1. hexagonal Sc2HfB6 (space group P6/mmm, No. 191): r2SCAN+SOC D(E) averaged from about 0.4 eV below to about 0.4 eV above EF 0.232 states/eV per atom
2. cubic Fe2CoAl (space group F-43m, No. 216), (110)-oriented surface, 6.0-Å-thick slab: optB88-vdW magnetic moment 1.42 μ_B/atom
3. orthorhombic AgSbSe (space group Pnma, No. 62), (010)-oriented surface, 6.4-Å-thick slab: HSE06 hybrid DFT (remark: doubtful: it includes the strain energy of another functional's geometry) surface energy 0.24 J m⁻²
4. tetragonal NdNi2B2C (space group I4/mmm, No. 139), neutral vacant Nd site, cell size N_atoms = 30: BEEF-vdW total magnetic moment per cell 13.29 μ_B, largest local magnetic moment (spin contribution) 2.975 μ_B
5. monoclinic Na3Cu2SbO6 (space group C2/m, No. 12), Bi on the Cu site, substituted fraction x = 1/6: DFT (PBEsol) (remark: not the ground state) calculated largest Eg near the Fermi energy 0.736 eV, calculated occupied-unoccupied gap 0.000 eV
6. dititanium carbide, thin film exposing the (100) face, ≈10 Å thick, Ti → Zr substitution at the outermost Ti sites: DFT (PBEsol) work function φ 3.22 eV
7. Sc10Ga3As3 (space group P-62m), Ti substituting for Sc (next to 3 As, 3 Ga and 2 Sc), 10% Ti: DFT-LDA (remark: doubtful: the average over energy may be far from the value at the Fermi level itself, and can even change the other way) D(E) averaged from about 0.4 eV below to about 0.4 eV above EF 0.854 states/eV per atom
8. orthorhombic TaNbMo2Co10Al2 (space group Imm2, No. 44): HISS atomic volume 11.6 Å³/atom